Computed values

According to r2SCAN0, AgCd₂GaS₄ (space group Pmn2₁) has an E_form of -0.81 eV atom⁻¹.
At the r2SCAN0 level, Bi₁₂GeO₂₀ (space group I23) shows a theoretical E_g of 4.73 eV. In experiments on it, the optical gap is 3.0 eV (absorption edge, approximate).
At the PBE0 level, orthorhombic strontium bismuth niobate shows an E_form of -2.34 eV atom⁻¹.
At the revPBE+D3 level, Heusler Ni₂TaAl shows a lattice parameter a of 5.898 Å. As measured, it has a = 5.949 Å (Cu2MnAl type).